Simulation summary

crystal; space group; system; expt.; functional; result
SrSnF6; R-3, #148; -; -; r2SCAN; effective mass of electrons 0.71 m0
ScRuNiGa; F-43m; -; -; PBEsol; bulk elastic modulus 170 GPa
CaHfNi2; P4/mmm, #123; -; -; r²SCAN+rVV10; "DOS within ~0.2 eV of EF 0.607 states/eV per atom; average vF 4.399 10⁵ m/s"
Rb2CaCd2Te4; C2/m, #12; on the lattice of Cs2CaCd2Te4; -; HSE06; calculated lowest direct band-gap energy E_dir 2.179 eV
TiAuZnGa; Pmmm, #47; -; -; r²SCAN+rVV10; volume per atom 16 Å3/atom
Cu9SnRh2; Immm, #71; -; -; PBEsol; volume per atom 13 Å3/atom
Zn7S3Te4; Imm2; -; -; HSE06; calculated lowest direct band-gap energy E_dir 1.556 eV
Al3P2As; P3m1, #156; -; -; PBEsol; "direction-averaged hole mass mh (harmonic mean) 0.311 m0; isotropic shear modulus μ (Hill approximation) 43.59 GPa; E_Hill 111.0 GPa; single-crystal elastic constant C11 148.6 GPa; single-crystal elastic constant C12 53.00 GPa"
Al5P2As2Bi; R3m; -0.5% biaxial strain in the (0001) plane; -; GFN1-xTB (tight binding); "strain-induced change in total energy 0.444 meV per atom; ⟨σ∥⟩ (tension positive) -0.546 GPa"
NaLi2S9; Imm2, #44; -; -; r2SCAN; formation energy from the elements -0.5 eV atom⁻¹
Pb7S5Se2; R3m, #160; -; -; HSE06; calculated energy band gap 1.5 eV
Li2CdCl2Br2; Cmmm, #65; -; -; r²SCAN+D4; formation energy from the elements -1.7 eV atom⁻¹
In3As2; P-3m1, #164; -; -; r2SCAN; lowest zone-center optical phonon frequency (negative if imaginary) 53.58 1/cm
monoclinic HfO2; P21/c; -1% biaxial strain in the (010) plane; unstrained HfO2 (monoclinic, P21/c): thermal conductivity = 1.14 W/(m K); PBEsol; "lowest zone-center optical phonon frequency (negative if imaginary) 133.1 1/cm; mean κ_lat (T = 300 K) 14.35 W m⁻¹ K⁻¹; κl,avg (300 K, no isotope scattering) 14.41 W m⁻¹ K⁻¹"
BaAgBr6; R-3m, #166; -; -; r2SCAN; volume per atom 32 Å3/atom
Zn2CdHgS3Se; Amm2, #38; +1.5% biaxial strain in the (100) plane; -; HSE06; lowest zone-center optical phonon frequency (negative if imaginary) 32.99 1/cm